Simulation summary

r2SCAN+rVV10 run on Sr2PtGaGe2 (space group No. 156) finished: free-carrier plasma frequency along the direction where it is highest = 4.12 eV, plasma frequency anisotropy (ωp,max − ωp,min) = 3.20 eV
r2SCAN+rVV10 run on Li5Zn2Si2 (space group No. 164) finished: free-carrier plasma frequency along the direction where it is highest = 4.12 eV, plasma frequency anisotropy (ωp,max − ωp,min) = 0.39 eV
r2SCAN+rVV10 run on HoZrSb (space group No. 139) finished: free-carrier plasma frequency along the direction where it is highest = 3.59 eV, plasma frequency anisotropy (ωp,max − ωp,min) = 0.89 eV
r2SCAN+rVV10 run on LiLaI2 (space group No. 166) finished: free-carrier plasma frequency along the direction where it is highest = 2.93 eV, intermediate-to-minimum plasma frequency ratio = 4.3
r2SCAN+rVV10 run on LiSrNi2N2 (space group No. 38) finished: free-carrier plasma frequency along the direction where it is highest = 8.60 eV, plasma frequency anisotropy (ωp,max − ωp,min) = 7.52 eV
r2SCAN+rVV10 run on Ta2AlC MAX phase finished: free-carrier plasma frequency along the direction where it is highest = 5.92 eV, plasma frequency anisotropy (ωp,max − ωp,min) = 3.46 eV
r2SCAN+rVV10 run on Sr2PtZnGe2 (space group No. 187) finished: free-carrier plasma frequency along the direction where it is highest = 5.16 eV, plasma frequency anisotropy (ωp,max − ωp,min) = 4.23 eV
r2SCAN+rVV10 run on Mo2SbS2 (space group No. 11) finished: free-carrier plasma frequency along the direction where it is highest = 4.00 eV, plasma frequency anisotropy (ωp,max − ωp,min) = 2.70 eV
r2SCAN+rVV10 run on Sr2TlN (space group No. 63) finished: free-carrier plasma frequency along the direction where it is highest = 3.89 eV, plasma frequency anisotropy (ωp,max − ωp,min) = 3.07 eV
r2SCAN+rVV10 run on Hf2InC MAX phase (space group P63/mmc) finished: free-carrier plasma frequency along the direction where it is highest = 4.96 eV, plasma frequency anisotropy (ωp,max − ωp,min) = 2.88 eV
r2SCAN+rVV10 run on Ca4In2N (space group No. 141) finished: free-carrier plasma frequency along the direction where it is highest = 2.93 eV, plasma frequency anisotropy (ωp,max − ωp,min) = 1.43 eV
r2SCAN+rVV10 run on CaHf2S4 (space group No. 166) finished: free-carrier plasma frequency along the direction where it is highest = 4.90 eV, plasma frequency anisotropy (ωp,max − ωp,min) = 4.05 eV
r2SCAN+rVV10 run on Fe3PdPt2 (space group No. 65) finished: free-carrier plasma frequency along the direction where it is highest = 6.50 eV, squared plasma energy (ħω_p)² of the majority spin channel less that of the minority channel = 16.0 eV²
r2SCAN+rVV10 run on BaAuSi (space group No. 194) finished: free-carrier plasma frequency along the direction where it is highest = 5.56 eV, plasma frequency anisotropy (ωp,max − ωp,min) = 3.92 eV
r2SCAN+rVV10 run on Ca3Zn2Ga2 (space group No. 12) finished: free-carrier plasma frequency along the direction where it is highest = 3.23 eV, plasma frequency anisotropy (ωp,max − ωp,min) = 1.49 eV
r2SCAN+rVV10 run on LaTh2B2C3 (space group No. 10) finished: free-carrier plasma frequency along the direction where it is highest = 3.56 eV, plasma frequency anisotropy (ωp,max − ωp,min) = 1.53 eV
r2SCAN+rVV10 run on InMoS2 (space group No. 187) finished: free-carrier plasma frequency along the direction where it is highest = 6.05 eV, plasma frequency anisotropy (ωp,max − ωp,min) = 2.15 eV
r2SCAN+rVV10 run on Pt4SbTe3 (space group No. 6) finished: free-carrier plasma frequency along the direction where it is highest = 6.44 eV, mean in-plane plasma energy ħω_p = 5.79 eV
r2SCAN+rVV10 run on LuIrIn (space group P-62m) finished: free-carrier plasma frequency along the direction where it is highest = 4.25 eV, plasma frequency anisotropy (ωp,max − ωp,min) = 1.56 eV
r2SCAN+rVV10 run on K4SbTe7 (space group No. 115) finished: free-carrier plasma frequency along the direction where it is highest = 8.11 eV, r.m.s. velocity on the Fermi surface = 13.48 10⁵ m/s, electron mean free path–resistivity product λρ_0 = 16.4 10⁻¹⁶ Ω m², best-axis resistivity scaling figure of merit ρ0 × λ = 11.0 10⁻¹⁶ Ω m², net transport spin polarization along the majority-spin direction = 2 %
r2SCAN+rVV10 run on TiW2NiB3 (space group No. 12) finished: free-carrier plasma frequency along the direction where it is highest = 3.41 eV, ωp,max/ωp,min = 1.17
r2SCAN+rVV10 run on Ba3RhN3 (space group No. 176) finished: free-carrier plasma frequency along the direction where it is highest = 3.10 eV, plasma frequency anisotropy (ωp,max − ωp,min) = 2.48 eV
r2SCAN+rVV10 run on TlYO (space group No. 129) finished: free-carrier plasma frequency along the direction where it is highest = 5.90 eV, plasma frequency anisotropy (ωp,max − ωp,min) = 4.77 eV
r2SCAN+rVV10 run on La3Ir2C2Br2 (space group No. 71) finished: free-carrier plasma frequency along the direction where it is highest = 6.44 eV, plasma frequency anisotropy (ωp,max − ωp,min) = 5.86 eV